Calculated properties

We ran r²SCAN on HSE06 geometries on Ir on Zr's site in monoclinic ZrO2 (space group P21/c) (charge -2, spin 1/2, about C1 symmetry, nucleus: Zr with 7 O at 2.05 to 2.22 Å, 3.58 Å from the atom with the most spin) (remark: hardly checked against measurements for such a metal; this charge is never the stable one; the isotropic part is numerically unsure by about 3 MHz; the isotropic part lacks core polarization; in a test radical the isotropic part was over 25% off the all-electron value) and found that its isotropic ⁹¹Zr hyperfine coupling a is -5.31 MHz.